Calculated properties

Fe3GaAl2 (space group Pmmm) by r²SCAN → magnetovolume expansion 9.52 %, magnetic deformation ΣM 7.07 %